When orthorhombic GaAl5Sr4 in Amm2, no. 38 is calculated with r2SCAN meta-GGA, the bulk modulus B0 is 37 GPa. We ran SevenNet-0 (machine-learned potential) on Mg2WMoN4 in P-6m2 and found that its bulk modulus B0 is 268 GPa. We ran PET-MAD-S 1.6 (machine-learned potential) on NbSbO5 in P4/nmm and found that its bulk modulus B0 is 101 GPa. When trigonal Ge4Si7C in P3m1, no. 156 is calculated with GGA-PBEsol, the bulk modulus B0 is 90 GPa. We ran MACE-MPA-0 (machine-learned potential) on WCo3CuAl3 in P4mm and found that its bulk modulus B0 is 172 GPa. When cubic CdAg7 in Fm-3m, no. 225 (on the lattice of Ag7In) is calculated with r2SCAN meta-GGA, the bulk modulus B0 is 93 GPa. When rhombohedral Cd3Hg4Se2Te5 in R3m, no. 160 is calculated with Stillinger-Weber (force field), the bulk modulus B0 is 45 GPa. When Nb4Pt2In5 in P2/m is calculated with PET-MAD-S 1.6 (machine-learned potential), the bulk modulus B0 is 124 GPa. When MnIr2In4 in R-3m is calculated with r2SCAN meta-GGA (remark: not the ground state), the bulk modulus B0 is 131 GPa. When Zr8CuNiGa2 in P422 is calculated with MACE-MPA-0 (machine-learned potential) (remark: doubtful: the cell is unstable against strain in DFT), the bulk modulus B0 is 102 GPa. When trigonal BiRu2O6 in P-31m, no. 162 is calculated with SevenNet-0 (machine-learned potential), the bulk modulus B0 is 102 GPa. When V4Cu5O12 in C2/c is calculated with MACE-MPA-0 (machine-learned potential), the bulk modulus B0 is 136 GPa.